First-principles data

crystal; case; method; remark; core-level Zr 3d5/2 binding energy (from the vacuum level of the adsorbate-free surface, calibrated to one measured line) [eV]
clean (-111)-oriented monoclinic ZrO2 surface; "surface Zr atom (bonded to 6 O, and to F of the adsorbate; 1.2 Å below the adsorbate-free surface's top heavy atom) beside intact adsorbed SF6, surface coverage 0.75 nm⁻²"; HSE06 ΔSCF on r²SCAN+rVV10 geometries; "its lab check passed, but had no case like this; its calibration, in a metal, may not carry over; less sure for a transition metal in a compound"; 186.97